A C atom (in C3H9HfO3; bonded to 3 H and O; C-O 1.40 Å; one of 2 alike) of reacted Hf(OMe)4 (split into C3H9HfO3 (on O and Si) and CH3O (on Si)) on dried amorphous SiO2, with strained, exposed Si and 1.4 free OH per nm² (coverage 0.69 per nm²) was studied in HSE06 ΔSCF on r²SCAN+rVV10 geometries (remark: its lab check passed, but had no case like this; one small patch, and a learned potential made the glass; the surface is metastable, as it has a lower form; other products may be lower), where its core-level C 1s binding energy (from the vacuum level of the adsorbate-free surface, calibrated to one measured line) equals 291.69 eV.
Within RPBE ΔSCF on r²SCAN+rVV10 geometries, a C atom (in CH3In; bonded to 3 H and In) of reacted InMe3 (split into CH3In (on Ir) and 2 × CH3 (on Ir)) on Ir(111) (clean surface) (surface coverage 0.98 nm⁻²) (remark: its lab check passed, but had no case like this; other products may be lower; a charge-transfer final state, so the main line may lie higher) is found to have a core-level C 1s binding energy (from the Fermi level, calibrated to one measured line) of 283.73 eV.
Within HSE06 ΔSCF on r²SCAN+rVV10 geometries, a C atom (bonded to 2 H, O and C) of intact adsorbed SiMe3(OEt) on OH-terminated amorphous HfO2 (6.7 OH nm⁻²) (surface coverage 0.84 nm⁻²) (remark: its lab check passed, but had no case like this; one small patch, and a learned potential made the glass) is found to have a core-level C 1s binding energy (from the vacuum level of the adsorbate-free surface, calibrated to one measured line) of 291.18 eV.
Within r²SCAN ΔSCF on r²SCAN+rVV10 geometries, a C atom (in C14H16Ru; bonded to 2 C and Ru, and to 2 Ru of the surface) of reacted Ru(EtCp)2 (split into C14H16Ru (on Ru) and 2 × H (on Ru)) on Ru(0001) (clean surface) (surface coverage 0.99 nm⁻²) (remark: its lab check passed, but had no case like this; other products may be lower) is found to have a core-level C 1s binding energy (from the Fermi level, calibrated to one measured line) of 284.26 eV.
Within RPBE ΔSCF on r²SCAN+rVV10 geometries, a C atom (bonded to 2 C and F, and to 2 Mo of the surface) of intact adsorbed hexafluorobutadiene on bare Mo(110) (coverage 0.89 per nm²) (remark: its lab check passed, but had no case like this; at best metastable, as a reacted form is lower) is found to have a core-level C 1s binding energy (from the Fermi level, calibrated to one measured line) of 285.85 eV.
A C atom (in C2H5O2; bonded to H, 2 O and C) of reacted acetic acid (turned into C2H5O2 (with H from the slab, on Si)) on Si(110) slab with every first-layer Si singly terminated by H (surface coverage 0.80 nm⁻²) was studied in PBEsol ΔSCF on r²SCAN+rVV10 geometries (remark: other products may be lower), where its core-level C 1s binding energy (from the vacuum level of the adsorbate-free surface, calibrated to one measured line) equals 292.54 eV.
A C atom (bonded to 2 H, and to 3 Cu of the surface) of intact adsorbed CH2 on Cu(111) (clean surface) (surface coverage 1.14 nm⁻²) was studied in PBEsol ΔSCF on r²SCAN+rVV10 geometries, where its core-level C 1s binding energy (from the Fermi level, calibrated to one measured line) equals 282.86 eV.
A C atom (in C8H10O2Ru; bonded to 3 C and Ru; one of 2 alike) of the adsorbed product of the step Ru(dmbd)(CO)3 → Ru(dmbd)(CO)2* + CO (dmbd = 2,3-dimethylbutadiene) on α-Al2O3 (0001) (hydroxylated, bridging OH: 15.3 nm⁻²) (surface coverage 0.73 nm⁻²) was studied in HSE06 ΔSCF on r²SCAN+rVV10 geometries (remark: its lab check passed, but had no case like this; the product may have lower forms), where its core-level C 1s binding energy (from the vacuum level of the adsorbate-free surface, calibrated to one measured line) equals 289.92 eV.
Within r²SCAN ΔSCF on r²SCAN+rVV10 geometries, a C atom (bonded to 3 C and Ru; C-C 1.43 to 1.50 Å, C-Ru 2.15 Å; one of 2 alike) of gaseous (2,4-dimethylpentadienyl)(ethylcyclopentadienyl)ruthenium (Ru(EtCp)(dmpd)) (one molecule in free space) (remark: its lab check passed, but lacked some of these elements) is found to have a core-level C 1s binding energy (from the vacuum level, calibrated to one measured line) of 290.20 eV, a core-level C 1s binding-energy shift (relative to C bonded to 4 H in gaseous CH4) of -0.64 eV, an initial-state part of the C 1s shift (relative to C bonded to 4 H in gaseous CH4) of 1.23 eV and a final-state (screening) part of the C 1s shift (relative to C bonded to 4 H in gaseous CH4) of -1.87 eV.
A C atom (bonded to H, 2 C and Ru; one of 4 alike) of intact adsorbed tricarbonyl(1,3-cyclohexadiene)ruthenium on bare RuAl(110) surface (surface coverage 1.00 nm⁻²) was studied in RPBE ΔSCF on r²SCAN+rVV10 geometries (remark: its lab check passed, but had no case like this), where its core-level C 1s binding energy (from the Fermi level, calibrated to one measured line) equals 283.85 eV.
Within PBEsol ΔSCF on r²SCAN+rVV10 geometries, a C atom (bonded to O and Ru, and to Ti of the surface) of intact adsorbed tricarbonyl(1,3-cyclohexadiene)ruthenium on bare TiN(100) surface (surface coverage 0.86 nm⁻²) (remark: its lab check passed, but had no case like this) is found to have a core-level C 1s binding energy (from the Fermi level, calibrated to one measured line) of 285.08 eV.
Within HSE06 ΔSCF on r²SCAN+rVV10 geometries, a C atom (bonded to H, O and 2 C) of intact adsorbed AlMe2(OiPr) on Si3N4(0001) (β phase, NH2: 6.0 nm⁻², NH: 6.0 nm⁻²) (surface coverage 0.67 nm⁻²) (remark: its lab check passed, but had no case like this) is found to have a core-level C 1s binding energy (from the vacuum level of the adsorbate-free surface, calibrated to one measured line) of 290.13 eV.
Within r²SCAN ΔSCF on r²SCAN+rVV10 geometries, a C atom (in C5H7O; bonded to O and 2 C) of reacted acetylacetone (enol) (split into C5H7O (on Ta) and OH (on Ta)) on distorted cubic TaN(100) without adsorbates (surface coverage 0.65 nm⁻²) (remark: its lab check passed, but had no case like this; the thin slab distorts; the surface is metastable, as it has a lower form; the slab is probably too thin, so it may be 0.4 eV off; other products may be lower) is found to have a core-level C 1s binding energy (from the Fermi level, calibrated to one measured line) of 285.12 eV.